First-principles data

Zr$_{3}$Co$_{3}$Zn$_{2}$Hg intermetallic [Amm2], Amm2 configuration, 50% heteroatomic pairs by HSE06 (remark: doubtful: it includes the strain energy of another functional's geometry) → total energy with respect to the Amm2 configuration with 33% unlike-atom pairs -53.88 meV atom⁻¹